We ran PBE on hcp Cu and found that its lattice constant a is 2.571 Å, its lattice constant c is 4.195 Å, its density is 8.788 g/cm³, its mean distance to the nearest neighbour is 2.570 Å, its shortest distance from Cu to its first shell of neighbours is 2.570 Å and its longest distance from Cu to its first shell of neighbours is 2.571 Å. When Cu (Fm-3m) is measured, the density is 8.95 g/cm³ (300 K).
When Rb2NaCrF6 (Fm-3m) is calculated with PBE+U, the lattice constant a is 8.592 Å. As measured, Rb2NaCrF6 (Fm-3m) has a = 8.418 Å (cubic elpasolite).
When copper scandium oxide (CuScO₂) (P-6m2) is calculated with PBEsol, the lattice constant a is 3.624 Å, the lattice constant c is 4.234 Å, the density is 4.845 g/cm³ and the mean distance to the nearest neighbour is 2.092 Å.
When manganese palladium boride (Mn₃Pd₉B₅) (P-62m) is calculated with PBE, the lattice constant a is 9.024 Å and the lattice constant c is 3.048 Å.
We ran r2SCAN on AuCuSn₂ intermetallic (P3m1) (-2.4% biaxial strain in the (0001) plane) and found that its lattice constant a is 4.154 Å, its lattice constant c is 16.16 Å, its density is 10.27 g/cm³, its mean distance to the nearest neighbour is 2.662 Å, its shortest distance from Au to its first shell of neighbours is 2.678 Å and its longest distance from Au to its first shell of neighbours is 2.947 Å.
We ran PBE+U on copper iron fluoride (Cu₂FeF₆) (P4₂/mnm) and found that its lattice constant a is 4.788 Å and its lattice constant c is 9.664 Å.
We ran PBEsol on SrCaZr2O6 (I-42m) (+2% uniaxial strain along [001]) and found that its lattice constant a is 5.646 Å, its lattice constant c is 8.453 Å, its density is 5.006 g/cm³, its mean distance to the nearest neighbour is 2.180 Å, its shortest distance from O to its first shell of neighbours is 2.079 Å and its longest distance from O to its first shell of neighbours is 2.113 Å.
When LiOH (P4/nmm) is calculated with r2SCAN+D3(BJ), the lattice constant a is 3.476 Å, the density is 1.619 g/cm³, the mean distance to the nearest neighbour is 1.286 Å, the shortest distance from Li to its first shell of neighbours is 1.932 Å and the longest distance from Li to its first shell of neighbours is 1.932 Å. Experimentally, it has a = 3.55, c = 4.35 Å (tetragonal) and a density of 1.45 g/cm³ (298 K).